Computed values

A neutral lithium interstitial defect in double perovskite Cs2NaSbCl6 (periodic cell with 30 atoms) was studied in hybrid DFT (HSE06), where its theoretical largest eigenvalue gap in the neighborhood of the Fermi level equals 1.949 eV, its theoretical gap between the highest occupied and lowest unoccupied levels equals 1.949 eV, its net spin magnetisation per cell equals 1 μ_B and its largest single-site spin moment (m_max) equals 0.358 μ_B.

Within DFT (r2SCAN), a two-dimensional crystal of Ti2ZrMoTe8 in P2/m (layer number N = 1) (remark: not the ground state) is found to have a total magnetic moment per atom of 0.20 μ_B/atom.

CuInGa3 in P2_1/m was studied in PET-OMat-S (machine-learned potential) (remark: without LO-TO splitting), where its ω_max(Γ) equals 189 cm⁻¹.

A neutral missing aluminum atom (site 2 of 3) in TiRh4Al3 in P4/mmm (32-atom cell, chemical potentials of the pure elements) was studied in PET-OMat-S (machine-learned potential), where its defect formation energy equals 2.49 eV.

Substitutional lead on the copper site in CuH6N2Br in C2/c (1/4 substitution) was studied in Hartree-Fock, where its net spin magnetisation per cell equals 1 μ_B and its largest single-site spin moment (m_max) equals 0.244 μ_B.

Co2ZrSi2 in I4/mmm was studied in N12, where its D(E) averaged from about 0.4 eV below to about 0.4 eV above EF equals 0.593 states/eV per atom.

Within MS1, substitutional calcium on the silver site in beta-AgAlO2 (1/8 substitution) (remark: doubtful: it includes the strain energy of another functional's geometry) is found to have an energy of substitution of -4.74 eV.

Within vdW-DF-C09, Sr2Ca2S3O in Imm2 is found to have an atomic volume of 22.6 Å3/atom.

MgCd2ZnS3Te in Pm was studied in DFT-PBEsol, where its conduction-band effective mass equals 0.15 m0.

The (110) facet of CuIrS2 in P2_1/m (film 12.2 angstroms in thickness) was studied in DFT (r2SCAN), where its theoretical band gap equals 0.96 eV.

TiNb2Si5Ge in C2 was studied in DFT-PBEsol, where its longitudinal sound velocity vl (polycrystalline) equals 7.890 km/s, its isotropic aggregate VS equals 4.910 km/s and its ΘD (elastic) equals 661.5 K.

Mg2Zn3Se4Te in Cm was studied in DFT-PBEsol, where its atomic volume equals 25.0 Å3/atom.

Within DFT-PBEsol, a (100) slab of TiSiSb (thickness: approx. 9 Å, indexing: ordered cell, substitution: Hf for outermost Ti) is found to have a work function of 4.11 eV.

The (10-10) facet of Mg5In in R32 (film 7.9 angstroms in thickness) was studied in hybrid DFT (HSE06), where its work function equals 3.59 eV.

Within hybrid DFT (HSE06), the (001) surface of YGeBi in Cmcm (8.3 Å film) is found to have a work function of 3.68 eV.

A two-dimensional crystal of ordered AgBr0.5Cl1.5 in Pm (layer number N = 1) was studied in r2SCAN+D3(BJ) (remark: doubtful), where its work function equals 7.06 eV.

Ga2GeTe in I-42d was studied in DFT-PBEsol, where its single-crystal elastic constant C44 equals 37.41 GPa, its Poisson's ratio from the Hill-averaged bulk and shear moduli equals 0.262, its longitudinal sound velocity vl (polycrystalline) equals 4.157 km/s, its isotropic aggregate VS equals 2.360 km/s and its ΘD (elastic) equals 262.1 K.

The (010) facet of Y2ScN3 in Immm (film 9.5 angstroms in thickness) was studied in HISS, where its theoretical band gap equals 1.72 eV.

Within DFT-PBEsol, the (100) facet of UBN in Cmcm (film 3.5 angstroms in thickness) is found to have a work function of 3.21 eV.

TaVMo2O11 in R3m was studied in HSE06+D3, where its theoretical band gap equals 2.59 eV.

Within DFT (r2SCAN), CaLaIr4AsP3 in Imm2 is found to have a theoretical band gap of 0.00 eV.

Within AM05, a (001) slab of NbNi2 (thickness: approx. 11 Å, indexing: ordered cell, substitution: W for outermost Nb) is found to have a work function of 4.77 eV.

Within hybrid DFT (HSE06), the (010) facet of LaRh6In5 in Cmmm (film 20.4 angstroms in thickness) is found to have a theoretical band gap of 0.00 eV.

Within r2SCAN+D3(BJ), a sheet of Hf2Ti2SnS10 in C2/m (1 layer) is found to have a theoretical minimum direct band gap of 1.071 eV.